First-principles data

According to r²SCAN, CaEu$_4$O$_5$ [#87] has an average volume per atom of 15.7 Å³ per atom.
According to PBEsol+DMFT at 600 K with a fixed double counting, paramagnetic, Co$_3$Ni [#221] (double counting: fixed, kelvin: 600) has a PM-state E$_{gap}$ (DMFT) of 0.0 eV, a DMFT mass enhancement of 2.4, a Sommerfeld coefficient γ per formula unit from DMFT of 73.9 mJ/(mol K²), a maximum persistent local moment μ$_{loc}$ (one Cartesian component, paramagnetic DMFT) of 0.9 μ_B and a highest DMFT-calculated instantaneous local moment along the quantization axis of 1.65 μ_B.
According to r²SCAN, defect chalcopyrite zinc aluminum selenide has a heat of formation of -0.99 eV per atom.
At the r2SCAN+rVV10 level, NbTeCl [R3m] shows an exfoliation energy of 18.6 meV Å⁻².
According to r2SCAN+rVV10, Na3Al2Sn2Bi [Cmc21] has a heat of formation of -0.16 eV per atom.
According to the Bethe-Salpeter equation (on r2SCAN's bands), CsTl$_2$LaF$_6$ [#164] has a BSE binding energy of the lowest singlet exciton of 1.119 eV, an E(first bright exciton) − E(S$_1$) of 0.000 meV, a total oscillator strength of the lowest bright exciton of 5.80 per nm³ and a polarization-maximized oscillator strength of the lowest bright excitonic transition of 8.7 per nm³.
According to HSE06, RbKGe$_2$Cl$_6$ [#6] has a calculated bandgap energy of 4.55 eV.
At the r²SCAN level, WOsSn [#216] shows a D$_{calc}$ of 14.27 g/cm3, an energy relative to the most stable decomposition products of 189 meV atom⁻¹ and an E$_{coh}$ of 6.28 eV per atom.